First-principles data

BrClH6Li8O6 (Pm, No. 6) by DFT-PBEsol → CBM effective mass 0.54 m₀
GeSb2Se2Te2 (R3m), sheet, 1 layer by DFT-r2SCAN → CBM effective mass 0.12 m₀
monoclinic indium(II) selenide, two-dimensional (2D) nanosheet, 1 monolayer by DFT-r2SCAN → CBM effective mass 0.32 m₀
BrCs2I (P4/mmm, No. 123) by DFT-PBEsol → CBM effective mass 0.28 m₀